{"compound": "one Zn atom on free-standing pristine monolayer 1H-WSe2", "method": "RPBE on r2SCAN+rVV10 geometries", "remark": "not checked against measurements", "cross-layer diffusion barrier starting at the landing site [eV]": 4.67}
{"compound": "Zr2Ni2In", "space_group": "P4/mbm", "system": "r2SCAN structure", "method": "LAK + Boltzmann transport with a constant mean free path", "remark": "the same calculation in r2SCAN missed its lab check; so anisotropic that a polycrystal's value can lie far from the mean", "weak-field ordinary Hall coefficient at 295 K with the magnetic field along the a axis [×10⁻¹⁰ m³/C]": 1.58, "ordinary part of the weak-field Hall coefficient at 295 K for H//c (R_H < 0 if electron-like) [×10⁻¹⁰ m³/C]": 8.70, "ordinary ⟨R_H⟩ (295 K, B → 0, orientation average) [×10⁻¹⁰ m³/C]": 3.96}
{"compound": "SiO2(101) surface (α-cristobalite) bearing 4.9 OH/nm² as single silanols", "system": "reaction O-SiPh(OMe)2* + H2O → O-Si(OH)(OMe)2* + C6H6 (co-reactant's ligand exchange; following O-H* + SiPh(OMe)3 → O-SiPh(OMe)2* + MeOH; the grafted Si is bonded to one O of the surface), 1.63 nm² cell", "method": "transition-state theory on ωB97M-V//r2SCAN+rVV10", "remark": "r2SCAN+rVV10 missed its lab check on barriers", "log k (base 10, s⁻¹) referenced to the adsorbed state, T = 300 °C": -6.6, "log k (base 10, s⁻¹) referenced to the adsorbed state, T = 400 °C": -3.7}
{"compound": "SiO adsorbed on Al-terminated Al3Ti(110)", "method": "detailed balance with unit sticking on RPBE//rev-vdW-DF2", "remark": "the same calculation in rev-vdW-DF2 missed its lab check on binding energies; some starts fell apart, so it may be short-lived", "lg(k_des/s⁻¹) at T = 200 °C": -2.9, "lg(k_des/s⁻¹) at T = 300 °C": 0.5, "lg(k_des/s⁻¹) at T = 400 °C": 2.8}
{"compound": "amorphous Si3N4, surface groups: 4.3 NH2/nm² + 4.3 NH/nm²", "system": "reaction N-H* + Ru(tmm)(CO)3 → N-Ru(CO)3(tmm·H)* (Ru(tmm)(CO)3 = tricarbonyl(trimethylenemethane)ruthenium) at a full inhibitor layer of butylamine (bound by BuNH2 → C4H11N*; 1.7 per nm²), less one molecule per cell,, 1.16 nm² cell", "method": "HSE06-D3(BJ)//r2SCAN+rVV10", "remark": "not checked against measurements; a lower path may exist; from a constrained structure, not a true saddle; its edge-sharing tetrahedra may be unusually reactive; one patch of a glass that a learned potential made; the slab has a lower form; the true top may be higher", "ΔE‡ relative to the separated reactants [eV]": 0.30, "activation barrier relative to the adsorbed state [eV]": 1.11, "TS energy on the inhibited surface relative to that on the uninhibited surface, each at its best site [eV]": -0.05}
{"compound": "the gas-phase ion-pair formation e⁻ + B(SiCl3)Cl2 → B(SiCl3)Cl⁺ + Cl⁻ + e⁻", "method": "CCSD(T)//ωB97X-D3(BJ)", "remark": "not checked against measurements", "thermochemical onset at 0 K [eV]": 8.75}
{"compound": "Cl-covered Ge(001)-2×1", "system": "reaction GeH4(g) + Cl* → H* + GeH3Cl(g) (exchange with a surface group; the two bonds swap partners) at a surface Ge atom, 2.56 nm² cell", "method": "ωB97M-V//r2SCAN+rVV10", "remark": "not checked against measurements", "reactant adsorption energy (negative if bound) [eV]": -0.16, "reaction energy ΔE, separated reactants → separated products [eV]": -0.03, "pre-desorption reaction energy, from separated reactants to adsorbed products [eV]": -0.41, "desorption energy of the gas-phase product [eV]": 0.38}
{"compound": "first transition state in the aqueous cleavage of the Si-C bond of Si(OH)3-C2H5 (a cluster model of a low-k film, as made or after a plasma) by OH⁻", "system": "3 further explicit waters, etchant at 1 mol/L, associative path; at this point: Si-O forms", "method": "B3LYP-D4/C-PCM", "interatomic distance r(Si-C) for the bond to the departing group [Å]": 1.872, "unsigned wavenumber of the imaginary mode [1/cm]": 195, "d(Si–O) of the forming bond [Å]": 2.330, "angle between the forming bond and the leaving-group bond [deg]": 85}
{"compound": "AsH3/Si(100)-(2×1) with NH2 and H on opposite ends of each dimer and every NH2 on the same side of the row", "system": "coverage 0.85 per nm², intact", "method": "rev-vdW-DF2//r2SCAN+rVV10", "remark": "not checked against measurements", "adsorption energy (negative if bound) [eV]": -0.18}
{"compound": "bare Cu(111)", "system": "surface Cu atom (bonded to 9 Cu, and to Zn of the adsorbate; level with the adsorbate-free surface's top heavy atom; one of 3 alike) beside intact adsorbed ZnCl2, coverage 1.14 per nm²", "method": "r2SCAN on r2SCAN+rVV10 geometries", "remark": "at best metastable, as a reacted form is lower", "Cu Bader charge (ground state) [e]": -0.04, "Bader charge on core-ionised Cu, counting the hole's positive charge [e]": 0.46}
{"compound": "the gas-phase reaction ZrH(OMe)3 → ZrH(OMe)2 + OMe", "method": "CCSD(T)//PBE0-D3(BJ)", "remark": "not checked against measurements", "bond dissociation energy at 298 K (as an enthalpy) [kJ mol⁻¹]": 503.8}
{"compound": "lithium monoboride", "space_group": "P63/mmc", "method": "PBEsol", "remark": "not checked against measurements; the lattice has imaginary phonons at 295 K in one or more functionals", "Sharvin conductance per unit area through the (0001) plane [×10¹⁵ S/m²]": 0.747, "Sharvin conductance per unit area through the (10-10) plane [×10¹⁵ S/m²]": 0.219, "Sharvin conductance per unit area through the (11-20) plane [×10¹⁵ S/m²]": 0.223, "Sharvin conductance per unit area through the (10-11) plane [×10¹⁵ S/m²]": 0.563, "orientation-averaged ballistic conductance per unit area [×10¹⁵ S/m²]": 0.428}
{"compound": "elementary step BOH* + * → OH* + B* on Ru(0001)", "method": "optB88-vdW//rev-vdW-DF2", "remark": "the same calculation in rev-vdW-DF2 missed its lab check", "activation energy from the adsorbed reactant [eV]": 1.88}
{"compound": "a free-standing (01-12) film of 8 cation layers cut from α (corundum, R-3c) Al2O3", "system": "indexed on a 4.8 × 4.8 × 13.0 Å cell, with 1 × (O replaced by NH) on each face per 24 Å² cell", "method": "one-shot HSE06 on r2SCAN+rVV10 orbitals and geometries", "remark": "not checked against measurements", "γ_surf (mean of both faces, relative to the crystal and free NH3 and H2O at 0 K) [J m-2]": 2.56, "energy relative to the bulk α (corundum, R-3c) phase and free NH3 and H2O at 0 K [meV per cation]": 485.5, "reaction energy ΔE per replacement of O with NH on the pristine film, consuming NH3 and releasing H2O (negative if favourable) [eV]": 1.151}
{"compound": "zinc-blende SiC (3C, F-43m) with 6.25% In substitution on the C sublattice (3.0×10²¹ dopants/cm³)", "system": "periodic array of neutral dopants, at the undoped r2SCAN lattice, no spin-orbit coupling", "method": "TASK on r2SCAN geometries", "remark": "not checked against measurements", "band velocity relative to the undoped band's (corrected for the array's band folding, valence band, at the level that one hole per dopant would reach)": 0.99, "retained spectral weight of the unfolded valence band at the energy corresponding to one hole per dopant [%]": 56, "share of the band on In (valence band, at the level that one hole per dopant would reach) [%]": 0.7, "share of the band on the replaced atom before doping (valence band, at the level that one hole per dopant would reach) [%]": 4.5}
{"compound": "transition state for the gas-phase ligand-exchange reaction GeCl4 + Zn(C2H5)2 → GeCl3CH2CH3 + Zn(C2H5)Cl", "system": "singlet path", "method": "ωB97X-D3(BJ)", "bond-forming Zn···Cl distance [Å]": 2.68, "Mayer bond order of the forming Zn-Cl bond": 0.21}
{"compound": "low-density amorphous InGaZnO4 (4.75 g/cm³) containing one interstitial O2 molecule", "system": "at a site beside a void where it rests at charge 0 as a triplet O2 molecule, with O bonded to no metal, and O bonded to no metal, Fermi level at the conduction band minimum, against O2 gas", "method": "HISS", "remark": "a learned potential made the glass; not checked against measurements, and a related check on crystals missed; without dispersion; one site in one model; includes a lasting rearrangement of the glass", "E^f (q = -2) [eV]": -1.23}
{"compound": "iridium monosilicide", "space_group": "Pnma", "system": "N diffusing interstitially, in the fastest direction, along [010], under 1 bar each of NH3 and H2, as if the solution stayed dilute and no compound formed", "method": "r2SCAN + harmonic transition-state theory", "remark": "not checked against measurements; reaching this path from the most stable site may cost more", "base-10 logarithm of the permeability in atoms per meter per second at 100 °C": -26.1, "base-10 logarithm of the permeability in atoms per meter per second at 400 °C": -4.1, "base-10 logarithm of the permeability in atoms per meter per second at 800 °C": 6.3}
{"compound": "AlH(CH3)2 adsorbed on Al-terminated θ-CuAl2(001) precovered with 21.9 Cu per nm²", "system": "1.46 nm² cell", "method": "rev-vdW-DF2", "remark": "the surface itself rearranges; the layer rearranges into a lower form than its reference; it may split as it lands; the layer has a lower arrangement that the search missed; the layer is metastable", "minimum bond length from adsorbed-species aluminum to surface copper [Å]": 2.51, "minimum bond length from adsorbed-species carbon to surface copper [Å]": 2.21, "minimum bond length from adsorbed-species hydrogen to surface copper [Å]": 1.63, "largest Al-C bond length inside the adsorbate [Å]": 2.06, "intra-adsorbate Al–H bond length [Å]": 1.75}
{"compound": "clean Ru(0001) vs. amorphous SiO2 with 4.1 OH/nm²", "system": "initial uptake of tricarbonyl(trimethylenemethane)ruthenium after the inhibitor iodoethane (100 Pa; a full layer wherever it stays), precursor at 10 Pa", "method": "transition-state theory on rev-vdW-DF2//r2SCAN+rVV10 (no better than guessing on published processes)", "remark": "this method missed its lab check on sticking probabilities; first steps on ideal surfaces, not a film's selectivity; one patch of a glass that a learned potential made; the limits are for a further step that takes 1 s or no time; the reference surface relaxed to a lower form; the slab has a lower form; this approach missed its lab check on selectivity; uptake on Ru(0001) is rough", "lower limit of the common logarithm of the Ru(0001)-to-SiO2 uptake-rate ratio at 250 °C": -4.1, "lower limit of the common logarithm of the Ru(0001)-to-SiO2 uptake-rate ratio at 350 °C": -3.4, "upper limit of log10 of the uptake rate on Ru(0001) over that on SiO2 at 250 °C": -1.7, "upper limit of log10 of the uptake rate on Ru(0001) over that on SiO2 at 350 °C": 0.7}
{"compound": "nonpolar layered hexagonal Zn0.67Mg0.33O in which the layers are held flat, sodium substitutes for 4.17% of the cations and 2.08% of the oxygen sites are left empty to compensate", "system": "stress-free, one quasi-random Zn30Mg16Na2O47 cell", "method": "HSE06 on r2SCAN+rVV10 geometries", "remark": "this method missed its lab check", "theoretical bandgap (counting any defect levels) [eV]": 2.82}
{"compound": "C2H6 adsorbed on bare anatase TiO2(101)", "system": "coverage 0.86 per nm², intact", "method": "HSE06-D3//r2SCAN+rVV10", "adsorption energy (negative if bound) [eV]": -0.38}
{"compound": "interstitial N at the coincidence interface of Si-terminated CoSi2(111) with N-terminated WC-type TaN(0001)", "system": "one solute atom per 0.86 nm², matched at 7:12 surface cells, rotated by 10.9°, TaN strained by -2.2% and -2.2%", "method": "r2SCAN", "remark": "this method missed its lab check; an idealized interface, with no sites tried inside the TaN; a lower structure may exist; the clean interface may be only metastable; the conductor would break within itself first; the fracture surfaces are metastable", "effect of solute on work of separation, per solute atom, Rice-Wang (positive = cohesion-enhancing, negative = embrittling), CoSi2-side fracture surface carrying the solute [eV]": 1.06, "shift in the work of separation per unit interface area due to segregation, for cleavage leaving the solute on CoSi2 [J m-2]": 0.20}
{"compound": "C96H54 model of a-C:H at 36 at% H", "system": "one Kr atom, at one cell's bottleneck, centred 1.64 Å from the nearest atom of the undisturbed glass, closest contact Kr to H 2.14 Å", "method": "r2SCAN+rVV10", "remark": "the glass is a bond-switching model", "jump distance [Å]": 5.6, "largest shift in position of a glass atom from before to after the hop [Å]": 0.6, "single-hop migration barrier from the shallower site (coarser settings) [eV]": 1.77, "saddle-point energy of that single hop relative to its lower-energy endpoint (lower-precision settings) [eV]": 2.79}